| Formula | Space group | Case | Functional | Result |
|---|---|---|---|---|
| Co2TiGe | Fm-3m | - | DFT (r2SCAN) | incompressibility 199 GPa |
| V6AuGa | Pm-3 | - | DFT (r2SCAN) | net spin moment 0.0 Bohr magnetons per atom |
| Na2Cu2HfS4 | C2/m, monoclinic | (0 0 1) face | DFT (r2SCAN) | E_surf 0.3 J m⁻² |
| La2ZnBi4 | P-4m2 | - | DFT (r2SCAN) | middle principal plasma frequency normalised by the highest 1; solar-weighted absorptance of a planar surface 47 %; light transmittance τ_v of a layer of thickness 10 nm under daylight illumination 25 %; −ε′/ε″ (633 nm) 0.00; optical reflectance for 633 nm light 47 %; polarization contrast in reflectance at 633 nm 0 points |
| ScSbS3 | Pnma, orthorhombic | temperature: 900, bands: hse06, carriers: holes, doping: 19 | derived from AMSET without the carriers' screening of phonons (r²SCAN's bands fitted to HSE06's, with spin-orbit coupling), and from the phonons' Boltzmann equation (r²SCAN+rVV10) | maximum p-type thermoelectric figure of merit at 900 K (κ_L scaled from 300 K) 0.312 |
| CdZnTe2 | I-42d, tetragonal | - | DFT (r2SCAN) | net spin moment 0.0 Bohr magnetons per atom |
| Ga4GeSb2Te | I-4, tetragonal | - | G0W0 with spin-orbit coupling | calculated band gap 0.7 eV |
| ScRu2Al | P4/mmm, tetragonal | (1 1 1) face | DFT (r2SCAN) | E_vac − E_F 4.3 eV |
| AgZnGaSe3 | Cm, monoclinic | - | DFT (r2SCAN) | incompressibility 60 GPa |
| Mn5Co6Ga | P-3m1, trigonal | - | DFT (PBEsol) | phonon contribution to the resistivity at T = 300 K along the best-conducting axis 85.98 μΩ·cm; absolute value of the average spin polarisation of the phonon-limited current 0.00 %; maximum spin polarization of the phonon-limited current over all directions 0.00 % |
| CdAsP | I212121 | - | TASK | calculated difference between the minimum direct gap and the fundamental gap with the TASK functional 0.92 eV |
| ZnInPS | R3m | - | G₀W₀@r²SCAN (with r²SCAN's spin-orbit coupling added) | calculated minimum direct band gap (G0W0+SOC) 1.82 eV; calculated direct QP gap minus fundamental QP gap (G_0W_0, SOC included) 0.00 eV |